Calculated properties

We ran HSE06 on V_O defect in amorphous In-W oxide, In/W = 5/1 (mean value over the sites) (remark: a learned potential made the glass; not checked against measurements) and found that its minimum activation energy for a single vacancy jump, charge state +2 is 0.64 eV.
We ran r²SCAN on an As dangling bond (backed by one Al, one Ga and one In) near the interface of Al2O3 on As-terminated In0.5Ga0.5As(001) (1.0 Å into the In0.5Ga0.5As from interface 2, the lower As-terminated (001) face of In0.5Ga0.5As against Al2O3, total charge 0, reaction: As• + H2S → As-SH + H) (remark: one path at one site in one model; the released atom ends up bonded, not free; an end point may not be fully relaxed; more than one step, with one saddle converged; the path dips below its start; the path dips below its end; HSE06 and r2SCAN have different tops; only H's modes are counted, with one too many at the saddle; not checked against measurements) and found that its zero-point energy contribution to the forward reaction barrier for hydrogen (¹H) is -0.073 eV, its ΔZPE of the forward barrier for D is -0.052 eV, its zero-point shift of the backward barrier, protium is 0.005 eV, its ZPE correction to the reverse activation energy (D) is 0.003 eV, its ZPE correction to the reaction energy (H) is -0.078 eV and its zero-point vibrational energy (ZPVE) correction to the energy of reaction, deuterium case is -0.055 eV.
We ran r²SCAN ΔSCF on r²SCAN+rVV10 geometries on an F atom (bonded to C; one of 6 alike) of intact adsorbed hexafluoroacetylacetone (enol) on bare Ta(110) (coverage 0.81 per nm²) (remark: not checked against measurements) and found that its core-level F 1s binding-energy shift (relative to F bonded to C in gaseous Hhfac, a mean over 6 such atoms, after adding the adsorbate-free surface's work function) is -1.88 eV, its initial-state part of the F 1s shift (relative to F bonded to C in gaseous Hhfac, a mean over 6 such atoms, after adding the adsorbate-free surface's work function) is 0.03 eV and its final-state (screening) part of the F 1s shift (relative to F bonded to C in gaseous Hhfac, a mean over 6 such atoms, after adding the adsorbate-free surface's work function) is -1.91 eV.
When a Zn atom (bonded to 5 O; to 4 O without the defect; 3.62 Å from the defect) at an O vacancy with one H 2.8 Å away (charge -1; as H on metal; the missing O was bonded to 1 Ga and 2 Zn; the metals nearest to the vacant site are Zn at 1.5 Å, Ga at 1.6 Å, Zn at 1.9 Å, Zn at 3.2 Å and Zn at 3.5 Å) in a-GaZnO (Ga:Zn = 1:5) is calculated with LAK on r²SCAN geometries (remark: such values missed their lab check; a learned potential made the glass; metals trap two of the electrons, and in HSE06 such forms are almost never as stable as charge +1; the sign means little, as η is near 1), the ⁶⁷Zn quadrupolar coupling constant C_Q is 19.5 MHz.
When rock salt GaN with Li on 8.33% of the cation sites and P on 8.33% of the cation sites (stress-free, one quasi-random Ga40Li4P4N48 cell) is calculated with r²SCAN+rVV10, the ECN(Ga) is 5.3, the mean bond length of gallium atoms is 2.073 angstrom, the ECN(P) is 4.6, the mean bond length of phosphorus atoms is 1.743 angstrom, the ECN(Li) is 5.1 and the mean bond length of lithium atoms is 2.176 angstrom.
We ran RPBE on r²SCAN geometries on titanium diffusing by the vacancy mechanism in MoP (molybdenum phosphide) (P6̄m2) (on the Mo sublattice, in a pair with one Mo vacancy) (remark: not checked against measurements; a structure wasn't relaxed in its final electronic state; a saddle isn't fully relaxed; activation energies built on it missed their lab check) and found that its activation energy for migration within the (001) plane is 3.83 eV, its Em (3D), upper bound is 5.06 eV and its energy of the highest solute–vacancy exchange transition state above the lowest-energy solute–vacancy pair is 2.77 eV.
We ran r²SCAN on a Zn atom (bonded to 5 O; to 4 O without the defect; 3.82 Å from the defect) at an O vacancy holding two H (charge 0; as two H on metals; the missing O was bonded to 2 In, 1 Ga and 1 Zn; nearest metals Zn at 2.1 Å, In at 2.2 Å, Ga at 2.3 Å, In at 2.4 Å and In at 3.3 Å) in amorphous 1:2:1 indium-gallium-zinc oxide (remark: not checked against measurements; a learned potential made the glass; with the core hole its sign may differ) and found that its initial-state ΔBE(Zn 1s) vs. the Zn mean in the defect-free film is 0.48 eV and its Zn 1s binding energy shift in the initial-state approximation, relative to the same atom without the defect is -0.09 eV.
When an In atom (bonded to 5 O; 2.91 Å from the defect) at interstitial H (charge -1; as a hydroxyl; nearest metals In at 2.5 Å, In at 2.6 Å, In at 2.6 Å, In at 2.8 Å and In at 2.9 Å) in a-InZnO (In:Zn = 5:1) is calculated with r²SCAN (remark: such values missed their lab check, which had only other elements; a learned potential made the glass; it may ionize in a larger cell; metals trap two of the electrons, and in HSE06 such forms are almost never as stable as charge +1), the ¹¹⁵In C_Q is 198 MHz and the EFG asymmetry parameter η is 0.47.
We ran PBEsol on HSE06 geometries on Os on Ga's site in beta-Ga2O3 (C2/m) (charge +2, spin 3/2, on the Ga site with 6 O at a mean 2.00 Å, about Cs symmetry, nucleus: Os with 6 O at 1.92 to 2.00 Å, part of the defect and with the most spin) and found that its net spin within the atom's Voronoi cell is 1.861 electrons.
We ran rev-vdW-DF2 on the band of the Si-H stretch of SiH bonded to three Si (one mode per cell) at the reacting site after the step H2O(g) → OH* + H* (at the two atoms of one dimer (bare Si and bare Ge)) on otherwise H-covered Si(001)-2×1 (2.4 nm² cell) (remark: not checked against measurements; the product may have lower forms) and found that its absolute IR intensity A per cell (E-field perpendicular to the surface) is 22 km/mol.
When 2-atom Zn nucleus on a Co(0001) substrate (lowest-energy 3D or upright configuration) is calculated with RPBE, the shortest Zn-Zn distance in the cluster is 2.64 angstrom, the nearest-neighbor distance to a surface Co atom is 2.51 angstrom, the total Bader charge of the cluster is 0.24 e, the cluster net spin magnetic moment from Hirshfeld analysis is 0.0 μ_B and the E_adh (vs. isolated cluster at its as-adsorbed geometry, positive if bound) is 1.37 eV.
We ran HSE06 on r²SCAN geometries on an O atom (bonded to 2 In, 1 Ga and 1 Zn; to 1 In, 1 Ga and 1 Zn without the defect; 3.62 Å from the defect) at interstitial H (charge -1; as a hydroxyl; nearest metals In at 2.6 Å, In at 2.6 Å, In at 2.6 Å, Ga at 2.7 Å and Zn at 2.9 Å) in amorphous In-Ga-Zn oxide (In:Ga:Zn = 5:1:6) (remark: such values missed their lab check; a learned potential made the glass; it may ionize in a larger cell; metals trap two of the electrons, and in HSE06 such forms are almost never as stable as charge +1; includes a lasting rearrangement of the glass) and found that its ¹⁷O C_Q is 1.49 MHz.
When a vacancy–aluminum defect pair (Vac(C)–Al(Si)) in 3C-silicon carbide (lowest-energy structure taken separately for each charge) is calculated with r²SCAN (remark: not checked against measurements), the relaxation volume in charge state +1 with the Fermi level at the valence band maximum is 1.8 Å3, the defect relaxation volume in charge state +1 at EF = E_CBM is 1.3 Å3, the biaxial strain coefficient of the formation energy ((001) plane, tensile strain positive) in charge state +1, Fermi energy at the valence-band maximum is -34 meV/%, the lowest slope of formation energy vs. tensile strain among defect orientations, uniaxial stress along [110], charge +1, Fermi level at the valence band maximum is -28 meV/% and the formation energy change per unit tensile strain under [110] uniaxial stress, highest value over orientations, q = +1, EF at the valence band maximum is -9 meV/%.
When the band of the bend of CH bonded to two C and Ru (mixed with the C-C stretch of CH bonded to two C and Ru; the 3rd highest in wavenumber of 4 such; 2 modes per cell) at the reacting site before the step O-H* + O-Ru(C5H5)* → (O)2Ru* + CpH (earlier: RuCp2 binds at O-H and loses Cp as CpH) on a-SiO₂ (4.1 OH/nm²) (slab model with a cell area of 1.5 nm²) is calculated with rev-vdW-DF2 (remark: such values missed their lab check in r2SCAN+rVV10; one small patch, and a learned potential made the glass), the mean harmonic wavenumber weighted by IR intensity is 983 cm⁻¹.
When a vacancy–aluminum defect pair (Vac(Mg)–Al(Mg)) in MgO (magnesium oxide) (Fm3̄m) (lowest-energy structure taken separately for each charge) is calculated with HSEsol (remark: the supercell may bias an open shell's anisotropy; not checked against measurements), the lower bound over defect orientations of the formation energy change per unit tensile biaxial strain in the (001) plane, charge +1, Fermi level at VBM is 7 meV/%, the maximum dE_f/dε over defect orientations for biaxial tensile strain in the (001) plane, q = +1, EF at the VBM is 47 meV/%, the lowest slope of formation energy vs. tensile strain among defect orientations, uniaxial stress along [110], charge +1, Fermi level at the valence band maximum is -8 meV/% and the formation energy change per unit tensile strain under [110] uniaxial stress, highest value over orientations, q = +1, EF at the valence band maximum is 22 meV/%.
When the protonolysis reaction IrF₆(g) + CH₃SH(g) → Ir(CH₃S)F₅(g) + HF(g) is calculated with ωB97M-V on a saddle from the learned potential OrbMol-v2 (remark: not checked against measurements; DFT didn't confirm this saddle; strong spin-orbit coupling is left out), the transition-state electronic energy relative to the separated reactants (quartet path, step 1 of 2) is -75.2 kJ/mol.
We ran r²SCAN+rVV10 on a C atom (in C4H10NSi; bonded to 2 H and Si, and to 3 Ti of the surface) of reacted SiMe2(NMe2)2 (split into C4H10NSi (on Ti), 2 × H (on Ti) and C2H6N (on Ti)) on bare Ti(0001) surface (adsorption density 0.84 nm⁻²) (remark: other products may be lower) and found that its d_min(C–H) is 1.09 angstrom, its longest C-H bond distance is 1.12 angstrom, its C-Si bond distance is 1.91 angstrom, its closest C–Ti contact distance to the surface is 2.27 angstrom, its longest C–Ti bond length to the surface is 2.57 angstrom and its Δz above the uppermost heavy atom of the adsorbate-free surface is 1.8 angstrom.
We ran r²SCAN+rVV10//rev-vdW-DF2 on HCOOH* dissociation to HCO* + OH* on Ru(0001) with 0.6 p-cymene/nm² preadsorbed (1.59 nm² cell, cymene: p-cymene) (remark: the same calculation in rev-vdW-DF2 missed its lab check on clean surfaces' barriers; any barrier to entering the layer is left out) and found that its transition-state energy referenced to the vapour-phase reactant is -0.72 eV.
When a Hf atom (in Cl2Hf; bonded to 2 Cl, and to 4 O of the surface) of the adsorbed product of the step O-H* + O-HfCl3* → (O)2HfCl2* + HCl (earlier: HfCl4 binds at O-H and loses Cl as HCl) on hydroxylated monoclinic ZrO2(-111), with 4.5 bridging OH per nm² (coverage 0.75 per nm²) is calculated with r²SCAN+rVV10 (remark: the product may have lower forms), the d_min(Hf–Cl) is 2.36 angstrom, the longest Hf-Cl bond distance is 2.51 angstrom, the closest Hf–O contact distance to the surface is 1.98 angstrom, the longest Hf–O bond length to the surface is 2.31 angstrom and the Δz above the uppermost heavy atom of the adsorbate-free surface is 1.0 angstrom.
When polar orthorhombic (Pca21) ZrO2 with Al on 6.25% of the cation sites and H on 3.12% of the anion sites (stress-free, one quasi-random Zr30Al2O62H2 cell, uniform polarization reversal with oxygen crossing the cation planes, through Pbcm) is calculated with HSE06 on r²SCAN+rVV10 geometries (remark: not checked against measurements), the polarization switching barrier is 167.0 meV per formula unit.
We ran r²SCAN on an extra Ir atom in hydrogenated amorphous carbon (a-C:H) with 36% H (charge 0, mean over cells) (remark: the glass is a bond-switching model; a saddle is unconfirmed) and found that its Bader charge of Ir at the transition state of migration is 0.22 e, its M_tot at the migration TS is 1 μ_B, its distance between Ir and the closest neighboring atom in the activated state of migration is 1.54 angstrom and its host strain energy at the saddle point of the hop is 4.30 eV.
We ran r²SCAN on AlAs (aluminum arsenide) (F4̄3m) (equitriaxial tensile stress state) and found that its hydrostatic tensile stress at a mean linear strain of 12% is 12.2 GPa, its hydrostatic tensile stress at a mean linear strain of 14% is 12.5 GPa, its hydrostatic tensile stress at a mean linear strain of 16% is 12.5 GPa, its hydrostatic tensile stress at a mean linear strain of 18% is 12.3 GPa and its hydrostatic tensile stress at a mean linear strain of 20% is 12.0 GPa.
When the etch step (*Ge)2(*GeH)GeH + F2(g) → (*Ge)2(*GeH)GeF + HF(g) (F2 replacing H) on dimerized Ge(100)-(2×1) with one terminal Ge-H bond per dimer atom (lateral cell size: 1.28 nm²) is calculated with HSE06-D3(BJ)//r²SCAN+rVV10 (remark: its k-points omit Γ, so the gap may be too wide), the computed energy gap Eg of the thin slab with its surface states prior to the reaction is 1.74 eV, the highest occupied level of the slab relative to the vacuum level before reaction is -5.11 eV, the pre-reaction lowest unoccupied energy level of the slab with respect to vacuum is -3.36 eV, the computed thin-slab band gap including surface states after the reaction step and removal of any gaseous product is 1.75 eV, the E_HOMO of the reacted slab (E_vac = 0, any gas product removed) is -5.42 eV and the vacuum-referenced energy of the slab's lowest unoccupied state after reaction and desorption of any volatile product is -3.67 eV.
We ran ωB97M-V/SMD//B3LYP-D4 with no outer waters on the aqueous conversion of [Fe(C6H9N3O2)(OH)(H2O)3]²⁺ (octahedral, sextet, ligand bound by 1 carboxyl O and 1 ring N, protonated at amine N and ring N) to [Fe(C6H10N3O2)(OH)2(H2O)3]²⁺ (octahedral, sextet, ligand bound by 1 carboxyl O, protonated at amine N and ring N ×2) (balanced by liquid water; ligand, in any protonation state: L-histidinate) (remark: not checked against measurements) and found that its standard Gibbs free energy change at 25 °C is 6.2 kJ mol⁻¹.